Calculated properties

In$_2$S$_4$Sc [Imma], neutral vacant scandium site (VSc), 28-atom simulation cell; optB88-vdW; density of states within about 0.4 eV of the Fermi level 0.195 states/eV per atom
Al$_5$Co$_2$Ir$_3$ [C2/m]; DFT-HSE06; density of states within about 0.4 eV of the Fermi level 0.270 states/eV per atom
YbNiC2 [Amm2]; DFT-PBEsol (remark: 4f moments left out); density of states within about 0.4 eV of the Fermi level 0.169 states/eV per atom; largest spin moment on one atom 0.000 μB
AlB2-type scandium diboride [P6/mmm], lead dopant on a scandium site (PbSc), doped with 12.5% lead; DFT-PBEsol; density of states within about 0.4 eV of the Fermi level 0.312 states/eV per atom
LaMgSn [P6$_3$/mmc], arsenic dopant on a tin site (AsSn), sublattice concentration 1/12; optB88-vdW; density of states within about 0.4 eV of the Fermi level 0.360 states/eV per atom
Bi$_2$Ca$_3$Pd$_4$ [C2/m]; HISS; density of states within about 0.4 eV of the Fermi level 0.219 states/eV per atom
AlC$_3$Hf$_2$Ta$_2$ [P6$_3$/mmc]; DFT-HSE06; density of states within about 0.4 eV of the Fermi level 0.213 states/eV per atom
Co$_2$Ga$_5$Sr [Immm], neutral cobalt on the gallium site (CoGa) (8-fold site), 32-atom simulation cell; DFT-PBEsol; density of states within about 0.4 eV of the Fermi level 0.677 states/eV per atom; spin polarisation near the Fermi level -11.05 %; net spin moment of the cell 2.428 μB; largest spin moment on one atom 1.381 μB
monoclinic Ca2RhGeSn [C2/m]; mBEEF; density of states within about 0.4 eV of the Fermi level 0.428 states/eV per atom
PdTa [P4/nmm], titanium dopant on a palladium site (TiPd), sublattice concentration 1/16; DFT-r2SCAN; density of states within about 0.4 eV of the Fermi level 0.648 states/eV per atom
CrMo$_2$N$_4$W [P3m1]; DFT-PBEsol; density of states within about 0.4 eV of the Fermi level 0.491 states/eV per atom
GeNb$_2$Ni$_2$Si [P4mm]; optB88-vdW; density of states within about 0.4 eV of the Fermi level 0.721 states/eV per atom
Ge$_4$MgPd$_3$Sr$_2$ [P$\bar{4}$m2], neutral magnesium on the palladium site (MgPd) (5-fold site), 30-atom simulation cell; r2SCAN+SOC; density of states within about 0.4 eV of the Fermi level 0.441 states/eV per atom
AlBiS$_2$ [C2/m], lead dopant on an aluminum site (PbAl), sublattice concentration 1/8; DFT-HSE06 (remark: doubtful); density of states within about 0.4 eV of the Fermi level 0.131 states/eV per atom
CaNi3O4 [Pm-3n]; DFT-PBEsol; density of states within about 0.4 eV of the Fermi level 0.376 states/eV per atom
HfNb$_2$Ta$_2$ [R$\bar{3}$m], neutral vacant niobium site (VNb), 35-atom simulation cell; DFT-HSE06; density of states within about 0.4 eV of the Fermi level 0.972 states/eV per atom